Computed values

Crystal, Space group, System, Method, Result
ordered Cd₀.₈Zn₀.₂O, R3m, -, DFT-r2SCAN, highest mode slope 6.8 cm-1/GPa; highest mode Gruneisen parameter 1.35; least Gruneisen parameter of modes from 50 cm-1 -2.1; bulk modulus 109 GPa
Ge3 Hf5, P6₃/mcm, -, DFT-r2SCAN, highest mode slope 3.0 cm-1/GPa; highest mode Gruneisen parameter 1.64; least Gruneisen parameter of modes from 50 cm-1 0.6; bulk modulus 140 GPa
Cl1 O4 Tm1 W1, P-1, at a temperature of 600 K, DFT-r2SCAN, frequency below which heat is carried (50%) 43 cm-1; frequency below which heat is carried (90%) 280 cm-1
B1 Br1 N2 Sr2, R-3m, -, DFT-r2SCAN, nearest neighbours (B–N) 1.34 Å; nearest neighbours (Sr–N) 2.52 Å; nearest neighbours (Sr–Br) 3.29 Å
Mo1 O3, Pna2₁, -, DFT-r2SCAN, vibrational free energy (50 K) 76 meV/atom; vibrational free energy (100 K) 74 meV/atom; vibrational free energy (200 K) 65 meV/atom; vibrational free energy (298 K) 50 meV/atom; vibrational free energy (600 K) -33 meV/atom; vibrational free energy (1000 K) -197 meV/atom
B3 H12 K1 Sr1, Pna2₁, -, DFT-r2SCAN, electronic permittivity 2.47; ionic permittivity 4.36; refractive index 1.57; birefringence 0.006; reflectance below the gap 0.050; electronic polarisability 14.5 Å³ per formula unit
Ba3 Ca2 Sr1 Te6, C2/m, -, r2SCAN and r2SCAN+rVV10, static dielectric constant 11.3
Ga1 Se1 Si1, R-3m, -, r2SCAN+rVV10, mean on site force constant (Ga) 150 N/m; mean on site force constant (Si) 226 N/m; mean on site force constant (Se) 128 N/m
marinite Li₂Fe(SO₄)₂, -, -, r2SCAN+U and HSE06, strongest infrared line 1103 cm-1; strongest infrared line's intensity 1905 km/mol; total infrared intensity 7988 km/mol; highest polar longitudinal frequency 1249 cm-1
Mg6 Si1 Sn2, Immm, p-type transport, HSE06 with spin–orbit coupling, "highest power factor over relaxation time (with a coefficient of at least 100 microvolt per K, 300 K) 8.6 ×10¹⁰ W/(m K² s)"
Ge1 Pt1 S1, Pca2₁, -, DFT-r2SCAN, refractive indices for light polarised (along a) 3.981; refractive indices for light polarised (along b) 3.933; refractive indices for light polarised (along c) 4.010
AlSnO(BO3), Pnma, at 300 K, DFT-r2SCAN, lattice thermal conductivity (a) 6.4 W/(m K); lattice thermal conductivity (b) 10 W/(m K); lattice thermal conductivity (c) 6.3 W/(m K)